Simulation summary

4H-silicon carbide in P63mc, Se_{C} defect, 4H, C(h) site, neutral defect, directionally averaged by HSE06 (partly with r²SCAN force constants) + T-matrix and Boltzmann transport (remark: the same calculation in r2SCAN missed its lab check; rough, as it's largely extrapolated to long waves; from a small supercell, whose images affect the defect strongly) → lattice thermal conductivity at 300 K (1e21 defects/cm³) 66.7 W/(m K)
α-Al2O3 in R-3c, Hf on Al's site, neutral, 1 unpaired electron, 1e20 defects/cm³ by HSE06 (partly with r²SCAN force constants) + T-matrix and Boltzmann transport (remark: the same calculation in r2SCAN missed its lab check; leaves out scattering by the defect's spin or reorientation; may not be converged in the phonon mesh; the force constants are rough) → lattice thermal conductivity at 300 K (perpendicular to c) 24.1 W/(m K), lattice thermal conductivity at 300 K (along c) 24.9 W/(m K)
zinc-blende Ge0.5Si0.5, vanadium substituting for silicon, ordered model, q = -1, spin moment 2 μ_B, without phonon-carrier scattering, n_def = 1×10²⁰ cm⁻³ by HSE06 (partly with r²SCAN force constants) + T-matrix and Boltzmann transport (remark: the same calculation in r2SCAN missed its lab check on dopants that give free carriers; leaves out scattering by the defect's spin or reorientation; from a small supercell, whose images affect the defect strongly; the real, disordered material conducts heat much less well) → lattice thermal conductivity at 300 K (free paths limited by boundaries to 20 nm) 7.62 W/(m K), lattice thermal conductivity at 300 K (free paths limited by boundaries to 100 nm) 15.3 W/(m K), lattice thermal conductivity at 300 K (free paths limited by boundaries to 1000 nm) 28.1 W/(m K)
cubic carbon in Fd-3m, F_{C} defect, defects of charge +1, ignoring scattering from mobile carriers by r²SCAN + T-matrix and Boltzmann transport (remark: this method missed its lab check on dopants that give free carriers; rough, as it's largely extrapolated to long waves) → lattice thermal conductivity at 300 K (1e21 defects/cm³) 220 W/(m K)